formula; space group; functional; result
GeRuS; Pmn2₁, orthorhombic; r2SCAN meta-GGA; "elastic tensor component C11 263 GPa; elastic tensor component C12 96.6 GPa; elastic tensor component C13 39.5 GPa; elastic tensor component C22 306 GPa; elastic tensor component C23 98.1 GPa; elastic tensor component C33 347 GPa"
BaZn₂(BO₃)₂; P2₁2₁2₁, orthorhombic; r2SCAN meta-GGA; "elastic tensor component C44 34.6 GPa; elastic tensor component C55 24.8 GPa; elastic tensor component C66 23.3 GPa"
Ag₄HfTe₄; I-42m, tetragonal; r2SCAN+rVV10 and r2SCAN; "elastic tensor component C11 58.8 GPa; elastic tensor component C12 32.6 GPa; elastic tensor component C13 37.0 GPa; elastic tensor component C33 61.6 GPa; elastic tensor component C44 12.5 GPa; elastic tensor component C66 20.0 GPa"
BaHgSe₂; Pmc2₁, orthorhombic; r2SCAN+rVV10 and r2SCAN; "elastic tensor component C44 23.9 GPa; elastic tensor component C55 14.5 GPa; elastic tensor component C66 17.6 GPa"